Relaxed structures from a DFT study of interstitial Ga near the interface of amorphous HfO2 on amorphous InGaZn4O7

They can include metastable forms and reference structures, such as a clean host or a free molecule. Learned potentials proposed many of the starting structures, and made any amorphous part.

A periodic cell (Ga12Hf40In11O157Zn44, charge +2, net moment 1 μB), relaxed in HSE06:
264
Lattice="11 0 0 0 11 0 0 0 26.5684" pbc="T T T"
Ga 10.061 0.966 0.127
O 4.43 8.642 0.066
O 10.995 6.978 0.494
O 3.015 6.474 0.595
In 1.573 2.54 0.877
O 6.779 8.997 0.888
O 9.685 9.173 0.973
Zn 7.245 7.121 1.057
O 6.154 5.531 1.278
Zn 5.881 1.823 1.433
Zn 2.975 8.336 1.384
O 1.954 9.933 1.401
O 5.143 0.003 1.475
O 1.399 4.5 1.473
In 8.039 10.485 1.575
O 10.67 1.865 1.743
Zn 4.395 5.938 1.941
Zn 0.217 9.794 1.983
Zn 9.997 7.351 2.073
Zn 3.34 0.087 2.192
O 7.739 1.455 2.299
O 5.251 3.288 2.53
Zn 5.544 9.212 2.456
O 2.516 1.822 2.569
O 8.782 4.19 2.735
Zn 6.797 4.403 2.743
Ga 9.194 2.441 2.774
O 4.314 7.802 2.799
O 8.283 7.19 2.86
Zn 1.461 5.212 3.233
O 3.435 5.48 3.636
O 0.044 6.513 3.635
O 7.054 9.979 3.554
Zn 0.932 1.926 3.785
In 3.693 3.243 3.802
O 10.525 9.343 3.768
O 3.995 10.541 4
In 8.906 5.674 4.25
Zn 5.772 0.242 4.402
O 10.005 1.897 4.415
O 1.701 3.599 4.456
Ga 3.721 7.145 4.495
Zn 7.989 8.607 4.458
O 2.224 8.345 4.566
O 6.957 4.881 4.666
Ga 0.42 7.972 4.72
Zn 10.136 10.964 4.778
O 4.984 2.076 5.039
O 1.296 0.336 5.115
Ga 2.74 10.043 5.189
Zn 6.337 3.344 5.572
O 8.214 7.197 5.703
O 5.066 7.434 5.683
O 9.981 4.951 5.899
Zn 0.983 4.699 5.978
Zn 9.558 3.04 6.146
O 8.882 10.387 6.084
Zn 6.442 6.124 6.191
O 2.257 6.058 6.421
O 6.011 10.855 6.368
O 0.004 7.954 6.49
Ga 1.192 1.347 6.689
O 7.778 2.39 6.694
Zn 4.666 1.294 6.788
Zn 5.336 9.002 6.804
Ga 7.683 0.492 6.943
O 0.433 2.981 6.93
O 5.299 4.499 6.939
O 3.324 9.554 6.885
O 2.85 1.148 7.438
In 9.427 6.595 7.359
Zn 10.191 9.566 7.373
Zn 3.637 5.272 7.539
Zn 1.909 7.584 7.626
O 0.071 0.311 7.707
O 7.578 5.542 7.995
O 6.329 8.343 8.383
O 5.245 2.011 8.509
In 6.519 3.686 8.492
Ga 2.66 10.443 8.483
O 7.701 0.251 8.744
O 10.657 5.575 8.732
O 9.39 8.382 8.741
Zn 0.623 3.888 8.751
O 1.415 9.085 8.787
O 2.584 4.125 8.947
O 3.481 6.891 8.91
Zn 3.308 2.337 9.229
Ga 0.229 0.913 9.452
Zn 4.626 8.347 9.511
Zn 5.736 0.529 9.634
O 4.181 10.241 9.609
In 6.727 6.464 9.656
O 2.026 0.744 9.835
O 10.675 2.581 9.825
In 7.707 9.342 9.805
O 5.347 4.89 10.06
In 10.94 8.938 10.308
Zn 8.262 1.356 10.425
O 7.361 3.12 10.418
O 10.101 10.856 10.379
In 3.296 5.497 10.485
Ga 10.274 5.923 10.474
O 8.427 6.112 10.886
O 6.057 7.992 10.89
O 4.074 2.068 11.044
O 0.536 7.119 11.048
O 6.915 10.976 11.088
Zn 5.571 3.323 11.391
O 8.935 8.85 11.483
In 3.317 10.976 11.543
Zn 8.428 4.264 11.645
O 10.426 4.554 11.716
Zn 10.771 2.625 11.786
O 1.585 9.794 11.918
O 2.297 4.587 12.097
O 3.709 6.896 12.1
Zn 2.055 7.949 12.165
Zn 9.403 10.613 12.234
O 9.083 1.597 12.285
Zn 2.759 2.664 12.422
Zn 8.289 7.385 12.555
Ga 5.153 7.95 12.605
O 4.7 9.741 12.588
Zn 6.365 10.777 12.935
O 1.025 1.834 12.991
Zn 0.562 5.441 13.08
O 5.146 4.003 13.175
O 6.535 7.019 13.435
O 3.718 0.95 13.457
O 8.185 4.098 13.57
Zn 3.498 5.122 13.613
Zn 1.031 10.872 13.696
O 6.542 1.61 13.769
Ga 8.268 2.267 13.849
O 1.379 7.124 13.772
O 9.545 6.661 13.884
O 10.197 9.979 13.87
Zn 6.491 5.074 13.989
Zn 10.737 8.127 14.316
O 7.164 9.584 14.276
O 2.969 3.208 14.432
O 10.94 4.27 14.648
Zn 4.067 10.27 14.609
Hf 4.817 2.232 14.675
O 4.51 8.212 14.719
O 2.173 9.74 14.89
Hf 1.148 2.699 14.994
O 9.295 1.523 15.176
Hf 9.287 5.261 15.347
O 3.113 5.772 15.422
Hf 2.563 7.723 15.405
Hf 8.733 10.331 15.362
Hf 6.504 7.838 15.52
O 0.967 0.877 15.627
O 7.276 5.894 15.622
O 4.77 0.69 16.018
O 5.14 3.778 16.023
O 0.635 7.953 16.149
O 8.464 8.348 16.105
O 8.213 3.77 16.248
O 7.534 0.461 16.547
O 10.239 10.006 16.61
O 1.843 3.317 16.83
Hf 1.298 10.279 16.861
O 5.382 6.555 17.009
O 5.863 9.093 17.002
Hf 3.409 4.627 17.074
O 9.822 6.027 17.142
Hf 8.745 2.061 17.205
O 2.886 8.759 17.183
Hf 6.603 4.71 17.363
Hf 10.076 8.045 17.43
Hf 5.847 0.051 17.652
O 1.944 0.675 18.105
O 10.26 3.497 18.07
Hf 4.46 7.921 18.166
O 10.153 1.026 18.3
O 7.254 2.844 18.32
O 2.978 6.193 18.287
Hf 0.922 2.291 18.513
O 4.887 4.234 18.477
O 0.302 9.394 18.639
O 7.688 5.821 18.764
O 8.754 8.657 18.91
O 7.495 0.25 19.004
O 4.717 9.87 18.96
O 5.105 1.471 19.218
Hf 9.562 5.075 19.178
O 2.321 3.758 19.256
O 0.34 6.85 19.363
Hf 9.371 10.591 19.556
O 5.651 7.41 19.791
Hf 1.888 5.663 20.046
Hf 4.195 3.202 20.062
Hf 7.678 7.62 20.229
Hf 7.202 1.952 20.268
Hf 1.061 8.727 20.334
O 8.626 3.626 20.387
O 0.626 1.976 20.532
O 2.792 7.576 20.556
O 2.41 10.251 20.629
Hf 4.365 10.947 20.559
O 10.944 4.64 20.737
O 8.978 1.104 20.833
O 9.033 6.386 20.9
O 5.91 3.377 21.102
O 3.649 5.048 21.113
O 10.886 10.324 21.059
O 3.328 1.631 21.18
O 8.375 9.486 21.301
O 6.179 0.485 21.425
Hf 9.993 2.708 21.553
Hf 4.709 7.371 21.6
Hf 1.573 0.681 21.817
O 4.762 9.408 21.875
O 6.748 7.897 22.114
O 10.973 7.97 22.06
O 1.459 5.95 22.262
Hf 10.287 5.869 22.394
Hf 6.678 9.958 22.624
O 7.902 2.513 22.69
O 5.674 5.848 22.655
Hf 6.603 4.083 22.907
Hf 9.922 9.847 22.867
O 10.864 1.222 22.968
O 1.921 3.381 23.005
Hf 3.174 4.811 23.088
O 1.502 9.753 23.087
O 10.348 3.901 23.217
O 3.579 7.271 23.311
O 8.299 5.492 23.368
Hf 1.554 7.692 23.438
O 8.3 10.889 23.532
O 4.714 3.486 23.633
O 2.321 1.027 23.799
O 8.859 8.273 23.799
Hf 7.137 7.068 24.082
O 5.738 0.627 24.237
Hf 0.7 2.586 24.368
O 0.002 6.712 24.437
O 6.101 8.896 24.456
Hf 7.635 1.492 24.56
Hf 4.061 1.906 24.821
O 2.52 5.699 24.814
O 7.256 3.596 24.932
Zn 9.166 4.171 24.874
O 10.701 9.758 24.871
Hf 1.802 10.437 25.042
O 5.625 6.134 25.237
O 9.478 1.987 25.299
O 2.156 8.425 25.255
Hf 3.948 7.189 25.419
O 2.459 2.96 25.632
Hf 9.875 8.049 25.631
O 3.659 0.043 25.718
O 0.004 4.068 25.716
O 8.211 6.955 25.906
O 0.812 0.999 26.03
Hf 5.58 10.207 26.023
Zn 5.948 4.394 26.216
O 7.332 0.361 26.279
O 5.177 2.58 26.323
Hf 1.182 5.567 26.351

A periodic cell (Ga12Hf40In11O157Zn44, charge +1), relaxed in HSE06:
264
Lattice="11 0 0 0 11 0 0 0 26.5684" pbc="T T T"
O 4.546 8.662 0.054
O 9.89 9.859 0.391
O 2.978 6.5 0.628
O 10.924 7.188 0.574
In 1.177 2.581 0.852
O 6.889 9.174 0.991
Zn 7.265 7.228 1.091
O 1.968 9.97 1.233
O 6.172 5.623 1.264
O 5.11 0.107 1.434
O 10.27 1.76 1.435
Zn 2.982 8.375 1.35
Zn 5.749 1.974 1.492
O 1.232 4.567 1.458
Zn 4.348 5.804 1.946
Zn 0.198 9.951 1.861
In 8.053 10.586 2.034
Zn 3.249 0.191 2.076
Zn 10.131 7.448 2.295
O 5.004 3.54 2.448
Zn 5.411 9.294 2.419
O 7.384 1.642 2.542
O 2.278 1.85 2.495
Ga 9.042 2.434 2.697
O 8.734 4.22 2.656
Zn 6.744 4.421 2.71
O 4.305 7.777 2.732
O 8.31 7.221 2.854
Zn 1.43 5.162 3.245
O 10.696 9.084 3.541
O 3.359 5.504 3.685
O 6.741 9.866 3.743
In 3.556 3.23 3.796
O 0.025 6.378 3.773
Zn 0.853 1.831 3.877
O 3.893 10.577 3.879
In 8.896 5.612 4.235
Zn 9.565 10.824 4.214
O 9.937 1.937 4.303
Zn 5.628 0.3 4.427
Ga 3.777 7.175 4.431
Zn 7.66 8.394 4.419
O 1.62 3.559 4.488
O 6.913 4.866 4.631
O 2.281 8.303 4.655
Ga 0.489 7.898 4.752
O 4.877 2.108 5.023
O 1.334 0.329 5.126
Ga 2.728 10.059 5.16
Zn 6.274 3.341 5.539
O 5.122 7.462 5.626
O 8.166 7.125 5.704
O 9.899 4.899 5.935
Zn 0.887 4.641 5.994
O 8.915 10.535 6.004
Zn 9.512 2.963 6.057
Zn 6.416 6.087 6.207
O 5.966 10.912 6.392
O 10.969 7.945 6.492
O 2.133 5.962 6.554
Ga 1.143 1.28 6.691
O 7.707 2.423 6.696
Zn 4.6 1.313 6.807
Zn 5.329 9.031 6.785
Ga 7.657 0.52 6.908
O 0.343 2.897 6.942
O 5.281 4.499 6.945
O 3.377 9.661 6.858
Zn 10.119 9.595 7.231
In 9.407 6.57 7.35
O 2.805 1.201 7.491
Zn 3.597 5.209 7.555
Zn 1.822 7.472 7.718
O 0.165 0.182 7.779
O 7.567 5.526 8.018
O 6.318 8.341 8.363
O 5.234 2.02 8.521
In 6.543 3.657 8.47
Ga 2.655 10.437 8.475
O 7.716 0.249 8.714
Zn 0.594 3.861 8.729
O 10.659 5.579 8.74
O 9.377 8.408 8.683
O 3.51 6.844 8.92
O 1.515 9 8.854
O 2.552 4.099 8.992
Zn 3.29 2.318 9.251
Ga 0.252 0.887 9.48
Zn 4.609 8.34 9.482
Zn 5.747 0.515 9.598
O 4.194 10.238 9.603
In 6.705 6.443 9.663
O 10.662 2.55 9.828
In 7.694 9.335 9.772
O 2.038 0.711 9.88
O 5.352 4.859 10.078
In 10.908 8.912 10.227
Zn 8.284 1.337 10.411
O 7.375 3.099 10.414
O 10.111 10.835 10.397
In 3.31 5.474 10.5
Ga 10.27 5.907 10.483
O 8.421 6.094 10.889
O 6.043 7.98 10.874
O 4.077 2.061 11.063
O 0.505 7.13 11.062
O 6.921 10.97 11.066
Zn 5.584 3.301 11.39
O 8.917 8.832 11.454
In 3.34 10.962 11.545
Zn 8.428 4.245 11.641
O 10.431 4.54 11.72
Zn 10.77 2.609 11.786
O 1.613 9.8 11.96
O 2.3 4.587 12.118
O 3.706 6.89 12.114
Zn 2.043 7.948 12.161
Zn 9.412 10.578 12.23
O 9.089 1.575 12.292
Zn 2.767 2.659 12.421
Zn 8.296 7.375 12.545
Ga 5.159 7.941 12.589
O 4.726 9.733 12.594
Zn 6.386 10.776 12.919
O 1.036 1.834 12.985
Zn 0.582 5.43 13.078
O 5.162 3.999 13.181
O 6.541 7.021 13.432
O 3.743 0.936 13.475
O 8.197 4.091 13.571
Zn 3.51 5.119 13.626
Zn 1.055 10.854 13.683
O 6.556 1.605 13.77
O 1.393 7.116 13.783
Ga 8.283 2.259 13.85
O 9.551 6.66 13.882
O 10.207 9.967 13.872
Zn 6.505 5.076 13.988
Zn 10.751 8.119 14.315
O 7.18 9.593 14.275
O 2.983 3.2 14.425
O 10.951 4.268 14.646
Zn 4.09 10.264 14.614
Hf 4.831 2.231 14.677
O 4.522 8.209 14.736
O 2.198 9.733 14.905
Hf 1.156 2.69 14.98
O 9.311 1.532 15.184
Hf 9.3 5.259 15.343
O 3.133 5.765 15.439
Hf 2.583 7.717 15.419
Hf 8.749 10.34 15.361
Hf 6.519 7.846 15.519
O 0.975 0.864 15.601
O 7.291 5.897 15.618
O 4.79 0.702 16.035
O 5.154 3.779 16.039
O 8.481 8.355 16.102
O 0.65 7.97 16.152
O 8.225 3.775 16.255
O 7.552 0.475 16.549
O 10.242 10.017 16.621
O 1.859 3.309 16.809
Hf 1.313 10.279 16.848
O 5.423 6.575 17.024
O 5.883 9.111 16.995
Hf 3.424 4.613 17.093
O 9.841 6.034 17.134
Hf 8.756 2.073 17.224
O 2.906 8.761 17.201
Hf 6.625 4.724 17.374
Hf 10.089 8.052 17.432
Hf 5.874 0.07 17.656
O 1.974 0.685 18.064
O 10.294 3.512 18.065
Hf 4.49 7.934 18.177
O 10.19 1.045 18.292
O 7.285 2.879 18.346
O 3.002 6.204 18.28
Hf 0.959 2.296 18.495
O 4.918 4.256 18.491
O 0.314 9.406 18.633
O 7.725 5.84 18.777
O 8.764 8.666 18.907
O 7.545 0.305 19.005
O 4.788 9.873 18.978
O 5.134 1.486 19.224
O 2.369 3.78 19.209
Hf 9.608 5.092 19.177
O 0.369 6.87 19.347
Hf 9.407 10.608 19.531
O 5.667 7.408 19.811
Hf 1.923 5.68 20.037
Hf 4.224 3.223 20.078
Hf 7.696 7.614 20.229
Hf 7.255 1.986 20.317
Hf 1.118 8.753 20.316
O 8.703 3.631 20.377
O 0.714 1.99 20.511
O 2.841 7.588 20.531
O 2.455 10.293 20.535
Hf 4.412 10.968 20.559
O 0.014 4.666 20.722
O 9.041 1.111 20.846
O 9.075 6.401 20.913
O 10.949 10.345 21.031
O 5.94 3.426 21.098
O 3.632 5.034 21.13
O 3.386 1.648 21.21
O 8.38 9.503 21.264
O 6.212 0.52 21.458
Hf 10.097 2.723 21.522
Hf 4.715 7.408 21.623
Hf 1.657 0.67 21.838
O 4.792 9.437 21.89
O 0.013 8.039 22.049
O 6.767 7.926 22.119
O 1.467 6.02 22.296
Hf 10.331 5.893 22.412
O 7.867 2.547 22.645
O 5.689 5.88 22.623
Hf 6.705 9.969 22.643
Hf 9.892 9.885 22.758
O 10.917 1.208 22.906
Hf 6.583 4.131 22.925
O 1.904 3.41 23.039
O 1.9 9.774 23.028
Hf 3.137 4.841 23.119
O 10.358 3.927 23.18
O 3.58 7.261 23.347
O 8.322 5.536 23.399
Hf 1.555 7.808 23.47
O 8.325 10.928 23.514
O 4.707 3.518 23.66
O 2.342 1.082 23.825
O 8.862 8.324 23.762
Hf 7.172 7.118 24.094
O 5.829 0.677 24.381
Hf 0.688 2.53 24.395
Hf 7.677 1.577 24.51
O 0.013 6.736 24.502
O 6.195 8.977 24.479
O 10.938 9.586 24.515
Hf 4.049 1.965 24.909
O 7.291 3.641 24.93
Zn 9.211 4.197 24.853
O 2.535 5.651 24.896
O 9.578 2.016 25.106
Hf 1.911 10.462 25.067
O 5.649 6.167 25.205
O 2.201 8.413 25.313
Hf 3.949 7.181 25.456
Hf 9.887 8.185 25.598
O 3.75 0.054 25.708
O 2.397 2.841 25.738
O 0.025 4.108 25.721
O 0.684 0.886 25.932
O 8.207 7.117 25.925
Hf 5.72 10.258 26.096
Zn 6.008 4.473 26.223
O 7.726 0.505 26.347
O 5.202 2.689 26.345
Ga 9.787 0.712 26.447
Hf 1.105 5.706 26.362

A periodic cell (Ga12Hf40In11O157Zn44, charge +1), relaxed in HSE06:
264
Lattice="11 0 0 0 11 0 0 0 26.5684" pbc="T T T"
O 4.442 8.65 0.083
Ga 10.109 0.954 0.309
O 0.043 6.805 0.431
O 3.071 6.472 0.569
In 1.673 2.497 0.893
O 9.672 8.884 0.911
O 6.832 9.05 0.861
Zn 7.284 7.161 1.038
O 6.177 5.568 1.263
Zn 5.862 1.835 1.444
Zn 2.954 8.33 1.369
O 5.101 0.014 1.482
O 1.576 4.463 1.498
O 1.881 9.886 1.463
In 8.151 10.545 1.523
O 10.755 2.072 1.828
Zn 4.411 5.93 1.944
Zn 0.048 9.862 1.891
Zn 10.04 7.234 2.02
Zn 3.304 0.016 2.229
O 7.681 1.541 2.333
Zn 5.593 9.235 2.417
O 5.211 3.355 2.496
O 2.552 1.783 2.603
O 8.776 4.241 2.729
Zn 6.795 4.42 2.728
Ga 9.17 2.486 2.776
O 8.302 7.167 2.845
O 4.342 7.832 2.773
Zn 1.485 5.223 3.243
O 7.101 10.003 3.515
O 0.064 6.51 3.63
Zn 0.877 1.959 3.719
O 3.444 5.516 3.658
In 3.682 3.244 3.795
O 10.457 9.339 3.765
O 4.016 10.53 4.031
In 8.896 5.683 4.257
Zn 8.071 8.597 4.343
Zn 5.807 0.242 4.371
O 9.953 1.923 4.435
O 1.693 3.597 4.456
Ga 3.751 7.201 4.454
O 2.223 8.356 4.58
O 6.942 4.899 4.665
Ga 0.409 7.999 4.691
Zn 10.105 10.986 4.733
O 4.989 2.084 5.022
O 1.283 0.349 5.098
Ga 2.728 10.061 5.193
Zn 6.313 3.368 5.562
O 8.215 7.228 5.687
O 5.052 7.454 5.695
O 9.963 4.957 5.905
Zn 0.96 4.685 5.973
Zn 9.537 3.045 6.139
O 8.905 10.464 6.113
Zn 6.441 6.153 6.177
O 6.02 10.877 6.358
O 2.203 6.029 6.489
O 10.998 7.973 6.473
Ga 1.188 1.354 6.666
O 7.749 2.433 6.738
Zn 4.656 1.296 6.768
Zn 5.344 9.031 6.788
O 0.407 2.973 6.937
O 5.297 4.516 6.946
O 3.328 9.59 6.889
Ga 7.675 0.526 6.954
In 9.425 6.613 7.343
Zn 10.18 9.583 7.349
O 2.845 1.179 7.436
Zn 3.632 5.272 7.539
Zn 1.874 7.565 7.641
O 0.137 0.28 7.727
O 7.578 5.56 7.99
O 6.327 8.361 8.38
O 5.244 2.015 8.5
In 6.538 3.681 8.47
Ga 2.649 10.453 8.477
Zn 0.62 3.899 8.742
O 10.647 5.587 8.733
O 9.392 8.399 8.735
O 7.698 0.265 8.755
O 1.445 9.06 8.816
O 3.493 6.886 8.921
O 2.578 4.123 8.963
Zn 3.313 2.338 9.221
Ga 0.241 0.919 9.456
Zn 4.619 8.356 9.496
Zn 5.73 0.537 9.631
In 6.716 6.466 9.647
O 4.18 10.249 9.609
O 2.034 0.744 9.845
O 10.677 2.584 9.824
In 7.7 9.349 9.799
O 5.351 4.886 10.063
In 10.934 8.939 10.294
Zn 8.258 1.357 10.43
O 7.365 3.122 10.413
O 10.111 10.861 10.385
In 3.302 5.492 10.486
Ga 10.263 5.926 10.473
O 8.417 6.115 10.887
O 6.047 7.989 10.886
O 4.077 2.069 11.044
O 0.517 7.125 11.064
O 6.906 10.979 11.092
Zn 5.572 3.325 11.382
O 8.924 8.855 11.479
In 3.322 10.972 11.539
Zn 8.421 4.267 11.644
O 10.418 4.556 11.716
Zn 10.768 2.627 11.783
O 1.59 9.794 11.929
O 2.293 4.585 12.099
O 3.704 6.887 12.114
Zn 2.049 7.946 12.168
Zn 9.407 10.611 12.234
O 9.082 1.595 12.289
Zn 2.757 2.66 12.417
Zn 8.286 7.388 12.554
Ga 5.152 7.944 12.6
O 4.7 9.734 12.595
Zn 6.366 10.771 12.937
O 1.022 1.834 12.986
Zn 0.562 5.437 13.078
O 5.145 3.998 13.173
O 6.532 7.017 13.437
O 3.717 0.944 13.456
O 8.181 4.094 13.569
Zn 3.497 5.12 13.61
Zn 1.035 10.863 13.693
O 6.543 1.605 13.775
O 1.378 7.118 13.778
Ga 8.269 2.264 13.854
O 9.538 6.661 13.887
O 10.195 9.972 13.871
Zn 6.487 5.072 13.99
Zn 10.737 8.121 14.322
O 7.163 9.58 14.28
O 2.965 3.2 14.432
O 10.935 4.266 14.645
Zn 4.066 10.262 14.61
Hf 4.814 2.226 14.674
O 4.509 8.206 14.729
O 2.174 9.727 14.893
Hf 1.142 2.692 14.992
O 9.297 1.52 15.179
Hf 9.284 5.258 15.348
O 3.114 5.761 15.421
Hf 2.565 7.713 15.414
Hf 8.733 10.323 15.367
Hf 6.5 7.834 15.529
O 0.972 0.863 15.613
O 7.272 5.889 15.622
O 4.77 0.685 16.019
O 5.135 3.77 16.021
O 8.462 8.345 16.112
O 8.21 3.764 16.247
O 0.637 7.944 16.154
O 7.534 0.456 16.548
O 10.244 9.996 16.609
O 1.832 3.307 16.827
Hf 1.299 10.274 16.861
O 5.384 6.557 17.014
O 5.861 9.091 17.009
Hf 3.403 4.61 17.071
O 9.82 6.022 17.139
Hf 8.742 2.056 17.21
O 2.884 8.758 17.189
Hf 6.603 4.708 17.368
Hf 10.081 8.037 17.441
Hf 5.845 0.048 17.658
O 1.936 0.677 18.1
O 10.255 3.492 18.07
Hf 4.455 7.915 18.179
O 10.149 1.02 18.302
O 7.249 2.837 18.319
O 2.975 6.185 18.27
Hf 0.912 2.288 18.526
O 4.883 4.229 18.475
O 0.304 9.393 18.644
O 7.688 5.805 18.757
O 8.756 8.658 18.912
O 7.492 0.247 19.007
O 4.708 9.871 18.962
O 5.099 1.468 19.216
O 2.319 3.755 19.249
Hf 9.559 5.073 19.186
O 0.336 6.844 19.346
Hf 9.37 10.587 19.571
O 5.665 7.416 19.789
Hf 1.886 5.663 20.037
Hf 4.194 3.2 20.065
Hf 7.2 1.949 20.274
Hf 7.684 7.638 20.251
Hf 1.069 8.734 20.338
O 8.627 3.621 20.387
O 0.618 1.97 20.541
O 2.811 7.58 20.513
O 2.405 10.261 20.632
Hf 4.361 10.948 20.564
O 10.944 4.633 20.738
O 8.973 1.103 20.837
O 9.035 6.391 20.899
O 5.911 3.373 21.101
O 3.647 5.034 21.105
O 10.882 10.323 21.069
O 3.325 1.634 21.19
O 8.369 9.488 21.302
O 6.176 0.489 21.427
Hf 9.983 2.706 21.57
Hf 4.714 7.369 21.6
Hf 1.565 0.682 21.838
O 4.76 9.414 21.872
O 10.986 7.973 22.044
O 6.739 7.915 22.119
O 1.476 5.957 22.228
Hf 10.292 5.863 22.403
O 5.691 5.843 22.628
Hf 6.665 9.974 22.649
O 7.91 2.512 22.696
Hf 6.603 4.07 22.917
Hf 9.924 9.826 22.891
O 10.844 1.208 22.982
O 1.877 3.369 23.01
Hf 3.143 4.782 23.076
O 1.51 9.76 23.085
O 10.328 3.892 23.233
O 3.587 7.304 23.293
O 8.288 5.476 23.35
Hf 1.559 7.688 23.44
O 4.702 3.481 23.618
O 8.303 10.876 23.556
O 2.301 1.034 23.82
O 8.851 8.255 23.792
Hf 7.136 7.056 24.07
O 5.74 0.637 24.232
Hf 0.661 2.562 24.408
O 0.003 6.666 24.354
O 6.081 8.889 24.465
Hf 7.686 1.491 24.607
Hf 4.067 1.904 24.818
O 2.543 5.724 24.777
O 7.266 3.587 24.95
Zn 9.16 4.211 24.908
O 10.723 9.686 24.865
Hf 1.789 10.431 25.054
O 5.625 6.119 25.209
O 2.172 8.428 25.252
O 9.503 1.926 25.394
Hf 3.976 7.216 25.404
O 2.445 3.01 25.616
Hf 9.899 7.952 25.627
O 3.648 0.049 25.721
O 10.984 4.053 25.725
O 8.217 6.863 25.87
Hf 5.576 10.226 26.037
O 0.835 0.999 26.077
Zn 5.95 4.404 26.23
O 7.258 0.43 26.307
O 5.134 2.607 26.329
Hf 1.282 5.45 26.36
